Simulation summary

InGaZnO4 (P2/m), Al on Ga's site next to interstitial O, Ga and Zn ordered in rows, charge +1, spin 1/2, about Cs symmetry, nucleus: In with 6 O at 2.13 to 2.36 Å, 2.36 Å from the atom with the most spin / r2SCAN on HSE06 geometries / NQCC of ¹¹⁵In: 200 MHz / local spin population from Voronoi analysis: -0.002 electrons
OH adlayer/β-Mo2N(001) (Mo/N-terminated), cell cross-section 1.08 nm^2 / rev-vdW-DF2 (remark: not checked against measurements) / adlayer formation energy per adsorbate at 12.0/nm², with gaseous H2O and H2 as reference states: -1.02 eV / adlayer formation energy per adsorbate at 13.0/nm², with gaseous H2O and H2 as reference states: -0.90 eV / adlayer formation energy per adsorbate at 14.8/nm², with gaseous H2O and H2 as reference states: -0.67 eV / adlayer formation energy per adsorbate at 16.7/nm², with gaseous H2O and H2 as reference states: -0.45 eV
hydroxylated monoclinic HfO2(-111) surface (2.3 terminal OH/nm², 2.3 bridging OH/nm²), Ti atom (in Cl3Ti; bonded to 3 Cl, and to 2 O of the surface) of the adsorbed product of the step O-H* + TiCl4 → O-TiCl3* + HCl, surface concentration Γ = 0.76 nm⁻² / HSE06 ΔSCF on r2SCAN+rVV10 geometries (remark: its lab check passed, but had no case like this; its calibration, in a metal, may not carry over; the product may have lower forms; less sure, as electrons probably drifted into a level that the hole pulls down; less sure for a transition metal in a compound) / Ti 2p3/2 binding energy (referenced to the vacuum level of the adsorbate-free surface, calibrated to one measured line): 462.76 eV
SiOCH model surface of methylated a-SiO2 (2.8 Si-CH3/nm², 1.4 OH/nm²), reaction C-H* + RuO4 → C-(RuO4·H)* at a full inhibitor layer of bis(dimethylamino)dimethylsilane (bound by SiMe2(NMe2)2 + H* → SiC4H12N* + C2H7N; 0.7 per nm²), 1.45 nm² supercell, gas pressure 10 Pa / transition-state theory on HSE06-D3(BJ)//r2SCAN+rVV10 (remark: not checked against measurements; one patch of a glass that a learned potential made; the slab may have a lower form; with estimated vibrations) / log10(net TOF / s⁻¹) at 150 °C, without competing reactions: -8.4 / log10(net TOF / s⁻¹) at 250 °C, without competing reactions: -6.8 / log10(net TOF / s⁻¹) at 350 °C, without competing reactions: -5.7